{"formula": "MoReS₄", "sg": "P1̄", "case": "Se at the S position (site 3 of 4), 1 out of 16", "xc": "PBE+D3(BJ)", "substitution energy E_sub [eV]": 0.4}
{"formula": "Ca4PAsI2", "sg": "C2/m", "case": "(010) surface, 8.7 Å film", "xc": "HSE06@PBE", "theoretical band gap [eV]": 2.1}
{"formula": "Ti₃F₆Br₂Cl₄", "sg": "C2/m", "xc": "PBE+D3(BJ)", "E_form [eV atom⁻¹]": -2.4}
{"formula": "tetragonal WO3", "sg": "P4/ncc", "xc": "DFT (r2SCAN)", "theoretical widest band gap in the vicinity of the Fermi level [eV]": 1.533, "theoretical gap between the highest occupied and lowest unoccupied levels [eV]": 1.533, "experiment": "WO3 (P21/c): band gap = 2.7 eV (n-type)"}
{"formula": "(0 0 1) Al₄GeO₈ surface", "sg": "C2/m", "case": "22.8 Å thick", "xc": "DFT (PBE)", "E_surf [J/m2]": 1.4}
{"formula": "(1 0 0) β-gallia surface", "case": "6.0 Å thick", "xc": "SevenNet-l3i5+D3(BJ) (machine-learned potential)", "E_surf [J/m2]": 0.7}
{"formula": "CaMgH4", "sg": "P21/m", "xc": "MACE-MPA-0 (machine-learned potential)", "mean atomic volume [Å³/atom]": 11}
{"formula": "(112̄0) WC-type niobium mononitride surface", "case": "5.9 Å thick", "xc": "DFT (PBE)", "average nearest-neighbor distance [angstrom]": 2.118, "extent of the slab's atomic coordinates along the surface normal [angstrom]": 4.233, "minimum nearest-neighbour distance [angstrom]": 2.056}
{"formula": "(0 1 0) ordered Sn₀.₅Ge₀.₅S₀.₅Te₀.₅ surface", "sg": "Cm", "case": "8.4 Å thick", "xc": "HSE06@PBE", "valence band maximum below the vacuum level [eV]": 5.0}
{"formula": "SnGe9", "sg": "Cm", "case": "neutral Ge vacancy (site 3 of 9), 30-atom cell, Sn-rich", "xc": "DFT (LDA)", "remark": "doubtful: it includes the strain energy of another functional's geometry", "ΔEf [eV]": 1.6}
{"formula": "GeBi₂Sb₂Te₇", "sg": "P3m1", "xc": "rVV10", "theoretical widest band gap in the vicinity of the Fermi level [eV]": 0.261, "theoretical gap between the highest occupied and lowest unoccupied levels [eV]": 0.261}
{"formula": "In₃TeSeS", "sg": "P3m1", "xc": "DFT (PBEsol)", "lattice parameter a [angstrom]": 4.149, "c [angstrom]": 10.15, "crystallographic density Dx [g/cc]": 6.400, "average nearest-neighbor distance [angstrom]": 2.867, "minimum nearest-neighbour distance [angstrom]": 2.788}